compound	space group	functional	remark	energy of mixing from Ti and Co in the Fm-3m structure [meV/atom]
TiCo	P4/mmm	MEAM (force field)	doubtful: the cell and its end members may not have kept one structure	-453.0